F at the Σ11 (332)[1-10] symmetric tilt grain boundary in fcc Cu, substituting for Cu, 3.34 solute atoms per nm² by DFT (r2SCAN) (remark: the solute changed the boundary's structure) → minimum F-Cu distance 2.03 Å, d_min(F-F) 2.53 Å, QTAIM (Bader) atomic charge of the F solute -0.74 e, normal expansion relative to the clean grain boundary -0.07 Å